DFT results

r²SCAN predicts that N substituting for O complexed with N substituting for O in hexagonal lanthanum oxide (Q = +4, O site with 4 nearest neighbours, Ci (near-C2h) symmetry) has a N–N bond length at the defect of 1.114 Å and a net spin magnetic moment of 0 μ_B. PBEsol at r2SCAN's lattice gives a N interstitial in BN (boron nitride) (F-43m) (charge 0, D2 but nearly D2d symmetry) a N–N bond length at the defect of 1.273 Å.